formula, space group, case, theory, remark, result
S1 Se1 W1, No. 8, -, vdW-DF-cx, -, mean electron mass 0.50 electron masses
Mo1 Re1 S4, No. 51, +3% [010] uniaxial strain, PBE+D3(BJ), -, lattice constant a 11.95 Å; lattice constant b 3.203 Å; lattice constant c 5.411 Å; density 6.580 g/cm³; mean distance to the nearest neighbour 2.387 Å; shortest distance from S to its first shell of neighbours 2.365 Å
Ni1 Pt1 Si1, No. 119, -, rSCAN, -, density of states within about 0.2 eV of the Fermi level 0.493 states/eV per atom; mean Fermi velocity 5.821 10⁵ m/s
As2 Mg3, No. 224, (001)-plane biaxial strain: +2.4%, PET-OMat-S+D3(BJ) (machine-learned potential), without LO-TO splitting, top optical phonon 360 cm⁻¹